Calculated properties

## amorphous Si3N4 with 4.3 NH2 and 4.3 NH per nm², reaction N-H* + Hf(NMe2)4 → N-Hf(NMe2)3* + HNMe2 (first ligand exchange), periodic surface cell, 1.16 nm²
HSE06-D3(BJ)//r2SCAN+rVV10 results
remark: r2SCAN+rVV10 missed its lab check on barriers; its edge-sharing tetrahedra may be unusually reactive; one patch of a glass that a learned potential made
transition-state energy (relative to the separated reactants): -0.89 eV
reverse barrier (from the adsorbed products): 0.64 eV
overall barrier (largest rise from any state to a later one, desorption included): 0.60 eV

## W(110) (clean surface), reaction Hf(NMe2)4 → C8H23HfN4* + H* (by C-H scission; Hf(NMe2)4 = tetrakis(dimethylamido)hafnium) at a full inhibitor layer of ethanethiol (bound by EtSH → C2H5S* + ½ H2; 6.1 per nm²), less one molecule per cell,, simulation cell cross-section 1.48 nm²
optB88-vdW//r2SCAN+rVV10 results
remark: not checked against measurements; the inhibitors move aside, over an unknown barrier
transition-state energy (relative to the separated reactants): 0.30 eV
activation barrier (from the adsorbed state): 1.02 eV
shift of the transition-state energy by the inhibitor (inhibited less uninhibited surface, each at its best site): 3.23 eV
reaction energy (from the separated reactants to the adsorbed products): -0.61 eV

## clean Si(001)-2×1 with one Ga atom at the nearest top-layer site of the same type, not bonded to the site, reaction PH3(g) → PH2* + H* (dissociative adsorption) at the two atoms of one dimer (bare Si and bare Si), periodic surface cell, 2.36 nm²
rev-vdW-DF2//r2SCAN+rVV10 results
remark: r2SCAN+rVV10 missed its lab check on barriers
transition-state energy (relative to the separated reactants): -0.37 eV
reverse barrier: 1.76 eV

## amorphous SiO2 with 4.1 OH per nm², reaction O-[C3H9Si]* + MoCl5 → O-MoCl4* + [C3H9Si]Cl at a full inhibitor layer of (dimethylamino)trimethylsilane (bound by SiMe3(NMe2) + H* → SiC3H9* + C2H7N; 2.8 per nm²), 1.45 nm² cell
rev-vdW-DF2//r2SCAN+rVV10 results
remark: not checked against measurements; one patch of a glass that a learned potential made; the slab has a lower form
transition-state energy (relative to the separated reactants): 1.22 eV
activation barrier (from the adsorbed state): 1.73 eV
reaction energy (from the separated reactants to the adsorbed products): 0.03 eV
reaction energy (from the separated reactants to the separated products): 0.23 eV

## fluorosilicate glass (SiOF) with 7 atomic percent fluorine (model composition Si$_{36}$F$_{8}$O$_{68}$), reaction Si-F + HCl → Si-Cl + HF of one molecule with one Si-F bond, scissile bond 1.58 Å, one site picked for a low-lying TS, Si reaction center bound to F (1.58 Å), O (1.60 Å), O (1.61 Å) and O (1.61 Å), departing F bound to 1 Si
rev-vdW-DF2 on r2SCAN+rVV10 geometries results
remark: barely checked against measurements; the glass is a bond-switching model; probably about 0.2 eV too low, to judge by coupled cluster on molecules
transition-state energy (relative to the free gas and the empty glass): 1.34 eV
activation barrier (from the molecule's lowest state beside the bond): 1.54 eV

## bare Mo(110), reaction MoO2Cl2 → MoO2Cl* + Cl* at a full inhibitor layer of ethanol (bound by EtOH → C2H5O* + ½ H2; 5.9 per nm²), 1.54 nm² cell
rev-vdW-DF2//r2SCAN+rVV10 results
remark: not checked against measurements; the inhibitors move aside, over an unknown barrier; the top may be a constrained point on the way into the layer
transition-state energy (relative to the separated reactants): -0.56 eV

## amorphous Al2O3 with 7.2 OH per nm², reaction O-H* + MoCl5 → O-MoCl4* + HCl at a full inhibitor layer of HCOOH (bound by HCOOH + OH* → CHO2* + H2O; 4.5 per nm²), less one molecule per cell,, 1.11 nm² cell
r2SCAN+rVV10 results
remark: not checked against measurements; one patch of a glass that a learned potential made; the slab has a lower form
transition-state energy (relative to the separated reactants): 0.56 eV
activation barrier (from the adsorbed state): 2.07 eV
shift of the transition-state energy by the inhibitor (inhibited less uninhibited surface, each at its best site): 1.88 eV
reaction energy (from the separated reactants to the adsorbed products): -0.87 eV
reaction energy (from the separated reactants to the separated products): -0.38 eV

## Ru(0001) (clean surface), reaction [C6H5N]H* + Ta(NMe2)5 → [C6H5N]Ta(NMe2)4* + HNMe2 (Ta(NMe2)5 = pentakis(dimethylamido)tantalum) at a full inhibitor layer of aniline (bound by aniline → C6H6N* + ½ H2; 1.9 per nm²), less one molecule per cell,, simulation cell cross-section 1.57 nm²
optB88-vdW//r2SCAN+rVV10 results
remark: not checked against measurements
transition-state energy (relative to the separated reactants): -0.08 eV
activation barrier (from the adsorbed state): 1.29 eV
reaction energy (from the separated reactants to the adsorbed products): -0.89 eV
reaction energy (from the separated reactants to the separated products): -0.88 eV

## Cu(111) (clean surface), reaction Hf(NMe2)4 → C8H23HfN4* + H* (by C-H scission; Hf(NMe2)4 = tetrakis(dimethylamido)hafnium) at a full inhibitor layer of HCOOH (bound by HCOOH → CHO2* + ½ H2; 6.7 per nm²), less one molecule per cell,, simulation cell cross-section 1.48 nm²
r2SCAN+rVV10 results
remark: not checked against measurements; an unconfirmed saddle; the inhibitors move aside, over an unknown barrier
transition-state energy (relative to the separated reactants): -1.23 eV
activation barrier (from the adsorbed state): 0.21 eV

## amorphous HfO$_{2}$ with 6.7×10¹⁴ OH/cm², reaction O-[C6H11]* + MoCl5 → O-MoCl4* + [C6H11]Cl at a full inhibitor layer of 3-hexyne (bound by hexyne + H* → C6H11*; 2.5 per nm²), simulation cell cross-section 1.19 nm²
optB88-vdW//r2SCAN+rVV10 results
remark: not checked against measurements; an unconfirmed saddle; one patch of a glass that a learned potential made
transition-state energy (relative to the separated reactants): 0.31 eV

## hydroxylated m-ZrO$_{2}$($\bar{1}$11) with 4.5 × 10¹⁴ bridging OH/cm², reaction MoOF4 → MoOF3* + F*, simulation cell cross-section 1.33 nm²
HSE06-D3(BJ)//r2SCAN+rVV10 results
remark: r2SCAN+rVV10 missed its lab check on barriers
transition-state energy (relative to the separated reactants): -1.62 eV

## Si$_{44}$O$_{66}$ model of amorphous SiOₓ with x = 1.5, reaction Si-O + H2O → Si-OH + H-O of one molecule with one Si-O bond, representative scissile bond of 1.63 Å, attacked Si center 4-fold coordinated by O, departing O 2-fold by Si with a bond angle of 156°
r2SCAN on r2SCAN+rVV10 geometries results
remark: barely checked against measurements; the glass is a bond-switching model; probably about 0.2 eV too low, to judge by coupled cluster on molecules
transition-state energy (relative to the free gas and the empty glass): 1.50 eV
activation barrier (from the molecule's lowest state beside the bond): 1.77 eV

## hydrogenated amorphous silicon carbonitride (SiCN:H) with 39% H (modelled as Si36N22C28H54), reaction Si-H + NH3 → Si-NH2 + H2 of one molecule with one Si-H bond, lowest found in a search over such bonds
r2SCAN+rVV10 results
remark: barely checked against measurements; the glass is a bond-switching model; probably about 0.2 eV too low, to judge by coupled cluster on molecules
transition-state energy (relative to the free gas and the empty glass): 0.84 eV